Relaxed structures from a DFT study of the reaction SiH3N(CH3)2* → SiH2N(CH3)2* + H* on Si-terminated tetragonal MoSi2(112) precovered with 14.5 F per nm²

They can include metastable forms and reference structures, such as a clean host or a free molecule. Learned potentials proposed many of the starting structures, and made any amorphous part.

A slab (F18Mo24Si60), relaxed in rev-vdW-DF2 with the first 48 atoms held:
102
Lattice="12.8556 0 0 -3.222 9.6417 0 0 0 27.5" pbc="T T F"
Si 3.178 3.18 6
Si 9.606 3.18 6
Si -0.039 6.394 6
Si 6.389 6.394 6
Si 3.172 9.608 6
Si 9.6 9.608 6
Si 5.609 2.397 6.673
Si 12.036 2.397 6.673
Si 2.392 5.611 6.673
Si 8.82 5.611 6.673
Si -0.825 8.825 6.673
Si 5.603 8.825 6.673
Mo 1.581 1.583 7.321
Mo 8.009 1.583 7.321
Mo 4.793 4.797 7.321
Mo 11.22 4.797 7.321
Mo 1.576 8.011 7.321
Mo 8.004 8.011 7.321
Si 3.982 0.769 7.968
Si 10.41 0.769 7.968
Si 0.765 3.983 7.968
Si 7.193 3.983 7.968
Si 3.977 7.197 7.968
Si 10.404 7.197 7.968
Si 3.196 3.199 8.641
Si 9.624 3.199 8.641
Si -0.02 6.413 8.641
Si 6.407 6.413 8.641
Si 3.191 9.627 8.641
Si 9.619 9.627 8.641
Mo 5.597 2.385 9.289
Mo 12.024 2.385 9.289
Mo 2.38 5.599 9.289
Mo 8.808 5.599 9.289
Mo -0.836 8.813 9.289
Mo 5.591 8.813 9.289
Si 1.57 1.571 9.937
Si 7.997 1.571 9.937
Si 4.781 4.785 9.937
Si 11.209 4.785 9.937
Si 1.564 7.999 9.937
Si 7.992 7.999 9.937
Si 4 0.787 10.609
Si 10.428 0.787 10.609
Si 0.784 4.001 10.609
Si 7.212 4.001 10.609
Si 3.995 7.215 10.609
Si 10.423 7.215 10.609
Mo 3.175 3.177 11.236
Mo 9.582 3.178 11.221
Mo -0.031 6.392 11.234
Mo 6.404 6.392 11.232
Mo 3.176 9.613 11.231
Mo 9.588 9.61 11.22
Si 5.517 2.418 11.861
Si 5.616 8.745 11.908
Si 11.961 2.394 11.988
Si 2.358 5.567 12.04
Si 8.796 5.569 12.042
Si -0.815 8.759 11.986
Si 7.98 1.553 12.477
Si 4.826 4.831 12.495
Si 11.239 4.808 12.45
Si 1.633 8.043 12.514
Si 8.069 8.046 12.515
Si 1.574 1.583 12.582
Mo 4.01 0.791 13.18
Mo 10.353 0.767 13.17
Mo 0.791 4.01 13.232
Mo -2.38 7.245 13.246
Mo 4.079 7.228 13.166
Mo 7.204 3.982 13.264
Si -3.21 9.606 13.713
Si 3.161 9.489 13.794
Si 5.822 2.179 14.269
Si -0.584 5.883 14.325
Si 2.789 2.727 14.393
Si 5.963 5.928 14.389
Si 8.961 2.37 14.518
Si 5.803 8.716 14.545
Si 11.681 1.559 15.015
F -0.257 2.937 15.035
Si 1.888 5.358 15.027
F 7.031 7.338 14.974
F 3.82 3.875 15.053
Si 8.497 4.9 15.138
F 9.375 6.31 15.08
F 3.193 6.385 15.051
F 0.878 6.844 15.055
F -0.124 9.405 15.059
F 9.903 3.862 15.333
Si -1.456 8.461 15.429
F 2.237 2.144 15.8
F -0.977 5.306 15.784
F 5.508 5.64 15.909
F 8.436 1.949 15.989
F 5.403 8.878 16.095
F -2.444 9.411 16.293
F 11.452 1.356 16.571
F 1.792 4.985 16.565
F 8.06 4.929 16.664
F -0.88 7.656 16.684
